t-phase HfO2 (P42/nmc) with 6.25% Al (cation-site basis) and 1.56% compensating O vacancies (O-site basis), epitaxially strained to the (111) plane of the polar phase at +2% biaxial strain, in its own lowest-energy orientation, single Hf30Al2O63 SQS
functional: r²SCAN+rVV10
remark: not checked against measurements; the tetragonal cell is distorted, and is tetragonal only on average
minimum pseudocubic lattice parameter: 5.064 Å
intermediate axis length of the pseudocubic unit cell: 5.072 Å
longest edge of the pseudocubic cell: 5.229 Å

Cl-covered Ge(001)-2×1, reaction H2(g) + Cl* → H* + HCl(g) (exchange with a surface group; the two bonds swap partners) at a surface Ge atom, surface supercell of 2.56 nm²
functional: RPBE//r²SCAN+rVV10
remark: not checked against measurements
binding energy before reaction (negative if bound): 0.02 eV
reaction energy from separated reactants to separated products: 0.34 eV
E_rxn with the gaseous product still adsorbed, relative to the separated reactants: 0.89 eV
ΔE_des of the gaseous product: -0.55 eV

aq. H2O2 oxidation of Ga(OH)2(H2O)-AsH2 (Ga-As bond, GaAs cluster model), 4 extra explicit H2O, [etchant] = 1 M, multistep oxidation, not the lowest path found
functional: ωB97M-V/SMD//B3LYP-D4
remark: this method missed its lab check; probably too high, as this functional overestimates saddles with a long O-O bond; the metal has fewer neighbors than in many solids, so may react far more easily than its film; the metal may hold too few waters; ωB97M-V's barriers on metals are below measured ones
ΔG‡(25 °C, largest rise from reactants or any earlier minimum): 111.9 kJ/mol

bare RuAl(110) surface, C atom (in C2H5N; bonded to 2 H and N, and to Ru of the surface) of reacted Ta(NMe2)5 (split into C8H24N4Ta (on Al and Ru), C2H5N (on Al and Ru) and H (on Ru)), coverage = 1.00/nm2
functional: PBEsol ΔSCF on r²SCAN+rVV10 geometries
remark: not checked against measurements; other products may be lower
ΔBE(C 1s) vs. C bonded to 3 H and N in Ta(NMe2)5(g), after adding the work function Φ of the adsorbate-free surface: -0.82 eV

nickel monosilicide (space group Pnma), MnP-type cell with c > a > b, [001] shear loading on (010), otherwise stress-free
functional: r2SCAN meta-GGA
length of the most stretched Ni–Ni bond at 11.2% shear strain: 2.987 Å
length of the most stretched Ni–Ni bond at 12.2% shear strain: 3.045 Å
length of the most stretched Ni–Ni bond at 14% shear strain: 3.160 Å

clean Cu(111) surface, C atom (bonded to 3 H and Ga) of intact adsorbed GaMe, coverage = 1.14/nm2
functional: r²SCAN ΔSCF on r²SCAN+rVV10 geometries
remark: its lab check passed, but had no case like this; the hole is probably overscreened in this small cell
C 1s core-level binding energy relative to E_F (calibrated against one experimental peak): 283.84 eV

free-standing ZrO2 slab (parent phase: polar orthorhombic Pca21, orientation: (010), cation layers: 6), polar axis: c, biaxial strain: +1.5%, adsorbates: none
functional: r²SCAN+rVV10
remark: not checked against measurements; it may have no barrier to the lower form; only metastable
mean QTAIM charge of the cations in cation plane 1 from the surface (top and bottom averaged): 2.58 e
mean QTAIM charge of the cations in cation plane 2 from the surface (top and bottom averaged): 2.67 e
mean QTAIM charge of the cations in cation plane 3 from the surface (top and bottom averaged): 2.68 e

bare W(110), MoO2Cl2 adsorbed on a full inhibitor layer of trimethoxy(propyl)silane (bound by Si(nPr)(OMe)3 → SiC5H13O2* + CH2O* + ½ H2; 2.0 per nm²), 1.48 nm² cell, gas at 10 Pa
functional: transition-state theory on rev-vdW-DF2//r²SCAN+rVV10
remark: not checked against measurements; the adsorbed precursor is ionized, so this holds only at about one per cell; the reference layer relaxed to a lower form; with estimated vibrations
log10 of the equilibrium site occupancy (fraction of sites) by the intact molecule at 400 °C, neglecting reactions: -5.6

α-cristobalite SiO2(101) slab bearing 4.9 single silanols (≡Si-OH) per square nanometer of surface, band of the O-H stretch of weakly hydrogen-bonded OH bonded to Si (the lower in wavenumber of 2 such; one mode per cell) at the reacting site before the step Hf-O-H* + ZrCl4 → Hf-O-ZrCl3* + HCl (earlier: HfCl4 binds at O-H and loses Cl as HCl, then H2O replaces the grafted group's Cl with OH, releasing HCl (three times)), simulation cell of 1.6 nm²
functional: r²SCAN+rVV10
bond length averaged over the stretching bonds: 0.969 Å
longitudinal interatomic force constant (Cartesian IFC) of the bond: 46.8 eV/Å²
H···O hydrogen-bond length: 2.29 Å

electron-induced heterolytic cleavage PHBr → PH⁺ + Br⁻ in the gas phase
functional: PBE0-D3(BJ)//ωB97X-D3(BJ)
remark: not checked against measurements
thermochemical reaction threshold ΔE(0 K): 9.81 eV

gaseous SnMe3(OSiMe3), name: trimethyl(trimethylsiloxo)tin
functional: ωB97M-V//ωB97X-D3(BJ)
remark: the ion is at best metastable
Sn 5p component of the MO hosting the attached electron after geometry relaxation of the anion: 39 %
Sn 5s component of the MO hosting the attached electron after geometry relaxation of the anion: 20 %
C 2p component of the MO hosting the attached electron after geometry relaxation of the anion: 14 %
O 2p component of the MO hosting the attached electron after geometry relaxation of the anion: 11 %
H 1s component of the MO hosting the attached electron after geometry relaxation of the anion: 5 %
C 2s component of the MO hosting the attached electron after geometry relaxation of the anion: 4 %

the W-terminated WC-type WC(0001) / hcp Ru(0001) junction, listed from the bottom up, matched at 13:16 surface cells, strained by up to 1.5%, each crystal's close-packed rows turned from the last one's by 14°
functional: RPBE
remark: the same calculation in r2SCAN missed its lab check; an idealized interface
Ru-on-WC work of adhesion: 4.37 J/m^2

the reaction CH2NC(CH3)NC* + O* → CHNC(CH3)NC* + OH* on Co(0001)
functional: harmonic transition-state theory on rev-vdW-DF2
remark: this method missed its lab check on barriers
log10 of the site-normalized forward rate constant in s⁻¹ at unit coverages, 200 °C: 3.3
log10 of the site-normalized forward rate constant in s⁻¹ at unit coverages, 300 °C: 5.1
log10 of the site-normalized forward rate constant in s⁻¹ at unit coverages, 400 °C: 6.3
log10 of the reverse reaction rate per site in s⁻¹ at unit coverages and 300 °C: 5.3

the gas-phase dissociative electron attachment e⁻ + ReO2Cl3 → ReOCl3⁻ + O
functional: B2GP-PLYP-D3(BJ)//ωB97X-D3(BJ)
remark: not checked against measurements
thermochemical reaction threshold ΔE(0 K): 2.36 eV

aluminum (space group Fm-3m), decohesion at a (111) layer of antimony atoms substituting for aluminum, 3.63 Sb atoms/nm² (1 per 4 primitive surface cells), charge-neutral supercell, cleaved between atomic layers 2.30 Å apart
functional: RPBE on rescaled r²SCAN geometries
remark: the same calculation in r2SCAN missed its lab check
change in relaxed ideal work of fracture per Sb atom (energy at the new surface minus that in the bulk, negative if embrittling): -1.25 eV
relative change in relaxed work of separation with respect to the pure crystal: -46.3 %

step in which adsorbed CH2CHCCH2 and adsorbed O react to give adsorbed CH2CHCCH and adsorbed OH on Rh(211)
functional: rev-vdW-DF2
remark: this method missed its lab check
barrier height from the separately adsorbed reactants: 0.93 eV